Simulation summary

At the B2GP-PLYP-D3(BJ)//ωB97X-D3(BJ) level, the gas-phase ion-pair formation e⁻ + Zr(NCO)(NMe2)3 → Zr(NCO)(NMe2)2⁻ + NMe2⁺ (rearranged) + e⁻ (remark: not checked against measurements) shows a thermochemical threshold Eth(0 K) of 9.20 eV. At the PBE0-D3(BJ)//ωB97X-D3(BJ) level, the gas-phase dissociative electron attachment e⁻ + NbF5(PMe3) → NbF5⁻ + PMe3 (remark: not checked against measurements) shows a thermochemical threshold Eth(0 K) of -0.62 eV. At the r2SCAN-D4//ωB97X-D3(BJ) level, gas-phase Cr(CO)4⁺ production via e⁻ + Cr(C2H4)(CO)4 → Cr(CO)4⁺ + C2H4 + 2e⁻ (remark: not checked against measurements; a ground state's spin is unsure) shows a thermochemical threshold Eth(0 K) of 9.20 eV. At the B2GP-PLYP-D3(BJ)//ωB97X-D3(BJ) level, the gas-phase dissociative ionization e⁻ + MnCp(C2H4)(CO)2 → Mn(C2H4)(CO)2 + Cp⁺ + 2 e⁻ (remark: not checked against measurements; the double hybrid and the other functionals disagree; spin-contaminated) shows a thermochemical threshold Eth(0 K) of 13.34 eV. According to PBE0-D3(BJ)//ωB97X-D3(BJ), the gas-phase dissociative ionization e⁻ + LaCp2Br → LaCpBr + Cp⁺ + 2 e⁻ (remark: not checked against measurements) has a thermochemical threshold Eth(0 K) of 12.53 eV. At the CCSD(T)//ωB97X-D3(BJ) level, the gas-phase ion-pair formation e⁻ + Ru(allyl)(CO)2 → Ru(CO)2⁺ + allyl⁻ + e⁻ (remark: not checked against measurements) shows a thermochemical threshold Eth(0 K) of 10.28 eV. At the CCSD(T)//ωB97X-D3(BJ) level, the gas-phase dissociative electron attachment e⁻ + IrF(CO)3 → Ir(CO)3 + F⁻ (remark: not checked against measurements) shows a thermochemical threshold Eth(0 K) of 1.38 eV. According to PBE0-D3(BJ)//ωB97X-D3(BJ), the gas-phase ion-pair formation e⁻ + BPhCl2 → BCl2⁺ + Ph⁻ + e⁻ (remark: not checked against measurements) has a thermochemical threshold Eth(0 K) of 11.50 eV. At the ωB97M-V//ωB97X-D3(BJ) level, the gas-phase dissociative ionization e⁻ + MoO2(NH2)(iPr-amd) → MoO(NH2)(iPr-amd)⁺ + O + 2 e⁻ (iPr-amd: N,N'-diisopropylacetamidinato) (remark: not checked against measurements) shows a thermochemical threshold Eth(0 K) of 11.46 eV. According to r2SCAN-D4//ωB97X-D3(BJ), the gas-phase dissociative electron attachment e⁻ + ScCp2Br → ScCpBr + Cp⁻ (remark: not checked against measurements) has a thermochemical threshold Eth(0 K) of 2.40 eV. According to PBE0-D3(BJ)//ωB97X-D3(BJ), the gas-phase dissociative electron attachment e⁻ + SbH2(OSiMe3) → SbH2 + OSiMe3⁻ (remark: not checked against measurements) has a thermochemical threshold Eth(0 K) of 0.53 eV. According to PBE0-D3(BJ)//ωB97X-D3(BJ), the gas-phase dissociative electron attachment e⁻ + MgCp(SiMe3) → MgCp⁻ + SiMe3 (remark: not checked against measurements) has a thermochemical threshold Eth(0 K) of 1.45 eV. According to r2SCAN-D4//ωB97X-D3(BJ), the gas-phase dissociative ionization e⁻ + NbF4(OtBu) → NbF4⁺ + OtBu + 2 e⁻ (remark: not checked against measurements) has a thermochemical threshold Eth(0 K) of 12.13 eV. According to PBE0-D3(BJ)//ωB97X-D3(BJ), the gas-phase dissociative ionization e⁻ + VCl3(OtBu) → VCl3 + OtBu⁺ (rearranged) + 2 e⁻ (remark: not checked against measurements) has a thermochemical threshold Eth(0 K) of 9.23 eV. According to B2GP-PLYP-D3(BJ)//ωB97X-D3(BJ), the gas-phase dissociative ionization e⁻ + Ti(vinyl)(NMe2)3 → Ti(NMe2)3⁺ + C2H3 + 2 e⁻ (remark: not checked against measurements) has a thermochemical threshold Eth(0 K) of 8.69 eV. At the CCSD(T)//ωB97X-D3(BJ) level, the process TeF6(g) + e⁻ → TeF5(g) + F⁺(g) + 2e⁻ (remark: not checked against measurements) shows a thermochemical threshold Eth(0 K) of 21.89 eV.